| Formula | System | Theory | Remark | Optical relative permittivity parallel to a | ε∞ along b | Optical-frequency dielectric constant for E ∥ c |
|---|---|---|---|---|---|---|
| rutile TiO₂ supercell (16 formula units) with 1 Y and 1 Ta substituting for Ti atoms | most stable of the configurations tested, unstressed, monoclinic Cm, axes as in ideal rutile with a ≤ b | DFT (LDA) | the same calculation in PBEsol on the r2SCAN+rVV10 structure missed its lab check; the rutile cell can't hold a distortion that may lower it | 7.05 | 7.05 | 8.28 |
| (Sc, F) co-doped anatase TiO₂ (1 Sc_Ti + 1 F_O in 8 f.u.) | lowest arrangement found, stress-free, space group Cmm2, the ideal anatase cell's axes a ≤ b | DFT-PBEsol | the same calculation in PBEsol on the r2SCAN+rVV10 structure missed its lab check | 5.90 | 6.36 | 5.77 |
| perovskite-type SrHfO₃ co-doped on the O sublattice with 1 N and 1 F per 8 formula units | lowest-energy configuration found, zero stress, space group P1, pseudocubic axes with a ≤ b ≤ c | DFT (LDA) | the same calculation in PBEsol on the r2SCAN+rVV10 structure missed its lab check | 4.44 | 4.48 | 4.52 |
| rutile TiO2 with 1 Si for Ti in 8 formula units | (001) film at +2% biaxial strain, space group C2, the ideal rutile cell's axes a ≤ b | DFT-PBEsol | the same calculation in PBEsol on the r2SCAN+rVV10 structure missed its lab check | 6.25 | 6.25 | 7.87 |
| TiO₂:Gd (rutile, 2 Gd_Ti + 1 V_O in 8 f.u.) | most stable ordering identified (C2), optimized at zero stress, undistorted rutile axes labeled so that a ≤ b | PBEsol on r2SCAN+rVV10 geometries | this method missed its lab check | 5.33 | 5.33 | 5.91 |
| (001)-oriented rock-salt SrO/BaO superlattice | cation planes per layer: 1 and 1 alternating, stress: 0, space group: P4mm, axes: pseudocubic, a ≤ b | DFT (LDA) | the same calculation in PBEsol on the r2SCAN+rVV10 structure missed its lab check | 4.17 | 4.17 | 4.12 |
| anatase TiO2 with 1 Ce for Ti in 16 formula units | stress-free, space group C2, the ideal anatase cell's axes a ≤ b | DFT-PBEsol | the same calculation in PBEsol on the r2SCAN+rVV10 structure missed its lab check | 6.78 | 6.78 | 6.22 |
| rutile TiO2 | stress-free, space group P42/mnm, the ideal rutile cell's axes a ≤ b | DFT (LDA) | the same calculation in PBEsol on the r2SCAN+rVV10 structure missed its lab check | 7.44 | 7.44 | 8.87 |
| anatase TiO₂ co-doped with 1 Ga substituting for Ti and 1 interstitial Li per 8 formula units | most favorable arrangement found, P222 symmetry, no external stress, a ≤ b in the ideal anatase frame | DFT (LDA) | the same calculation in PBEsol on the r2SCAN+rVV10 structure missed its lab check | 6.46 | 6.46 | 5.87 |
| rock-salt-structured MgO with Mg-site Ca substitution (2 in 16 f.u.) | one quasi-random cell, stress-free, space group Fmmm, pseudocubic axes a ≤ b ≤ c | DFT (LDA) | the same calculation in PBEsol on the r2SCAN+rVV10 structure missed its lab check | 3.27 | 3.27 | 3.27 |
| KTaO₃ (perovskite) | (001)-oriented film under +1% biaxial strain, Amm2 phase, pseudocubic axes with a ≤ b | DFT (LDA) | the same calculation in PBEsol on the r2SCAN+rVV10 structure missed its lab check | 5.44 | 5.45 | 5.47 |
| rutile TiO2 with 2 Al for Ti and 1 O vacancy in 8 formula units | lowest arrangement found, (101) film clamped to the lattice of IrO2, space group P1, the ideal rutile cell's axes | DFT-PBEsol | the same calculation in PBEsol on the r2SCAN+rVV10 structure missed its lab check | 5.61 | 5.47 | 6.49 |
| perovskite CaTiO3 with 4 Hf for Ti in 8 formula units | one quasi-random cell, stress-free, space group P1, pseudocubic axes a ≤ b ≤ c | PBEsol on r2SCAN+rVV10 geometries | this method missed its lab check | 5.05 | 5.10 | 5.09 |
| periodic stack of TiO₂ and GeO₂ (001) layers sharing one rutile lattice | 2 + 1 cation planes per period, relaxed to zero stress, P21/c, axes of the ideal rutile cell chosen so that a ≤ b | PBEsol on r2SCAN+rVV10 geometries | this method missed its lab check | 6.26 | 6.28 | 7.36 |
| rutile-phase TiO₂ containing 1 Al in place of Ti and 1 F in place of O per 8 formula units | most stable configuration found, (101)-oriented film pseudomorphic on MoO₂, P1 symmetry, axes of the ideal rutile cell | PBEsol on r2SCAN+rVV10 geometries | this method missed its lab check; for one orientation of the dopants | 5.59 | 5.86 | 7.14 |
| TiO₂:Al (rutile, 2 Al_Ti + 1 V_O in 24 f.u.) | lowest arrangement found, stress-free, space group Amm2, the ideal rutile cell's axes a ≤ b | PBEsol on r2SCAN+rVV10 geometries | this method missed its lab check | 6.56 | 6.56 | 7.99 |
| perovskite SrHfO₃ with 1 Hf replaced by Si in a supercell of 8 formula units | fully relaxed, R3̄, pseudocubic setting, a ≤ b ≤ c | DFT (LDA) | the same calculation in PBEsol on the r2SCAN+rVV10 structure missed its lab check | 4.44 | 4.44 | 4.44 |
| Ruddlesden-Popper Sr3Hf2O7 | (001) film at 0% biaxial strain, space group Cmc21, the ideal Ruddlesden-Popper cell's axes a ≤ b | DFT (LDA) | the same calculation in PBEsol on the r2SCAN+rVV10 structure missed its lab check | 4.24 | 4.24 | 4.21 |
| rutile TiO2 with 1 Mg for Ti and 1 O vacancy in 8 formula units | lowest arrangement found, (001) film at 0% biaxial strain, space group Cm, the ideal rutile cell's axes a ≤ b | DFT (LDA) | the same calculation in PBEsol on the r2SCAN+rVV10 structure missed its lab check | 6.10 | 6.10 | 6.91 |
| SrTiO₃/SrSnO₃ superlattice (perovskite structure, (111) orientation) | C2/m structure, 3/1 cation layers per period, no external stress, a ≤ b ≤ c in pseudocubic notation | DFT (LDA) | the same calculation in PBEsol on the r2SCAN+rVV10 structure missed its lab check; its symmetry isn't settled | 5.58 | 5.57 | 5.57 |
| anatase TiO2 with 2 Al for Ti and 1 O vacancy in 8 formula units | lowest arrangement found, (101) film at 0% biaxial strain, space group P-1, the ideal anatase cell's axes | DFT-PBEsol | the same calculation in PBEsol on the r2SCAN+rVV10 structure missed its lab check; the anatase cell is partly reconstructed; for one orientation of the dopants | 5.44 | 5.44 | 5.52 |
| perovskite CaTiO3 with 4 Zr for Ti in 8 formula units | one quasi-random cell, stress-free, space group P1, pseudocubic axes a ≤ b ≤ c | DFT-PBEsol | the same calculation in PBEsol on the r2SCAN+rVV10 structure missed its lab check | 5.13 | 5.20 | 5.19 |
| perovskite BaTiO₃ with 1 Ti replaced by Si in a supercell of 8 formula units | fully relaxed, R3m, pseudocubic setting, a ≤ b ≤ c | DFT (LDA) | the same calculation in PBEsol on the r2SCAN+rVV10 structure missed its lab check; functionals give different space groups | 6.18 | 6.18 | 6.18 |
| anatase-phase TiO₂ with 1 Zn substituted for Ti and 1 O atom removed in a cell of 8 formula units | lowest-energy configuration found, zero stress, space group Cm, ideal anatase axes with a ≤ b | DFT-PBEsol | the same calculation in PBEsol on the r2SCAN+rVV10 structure missed its lab check | 6.17 | 5.31 | 5.64 |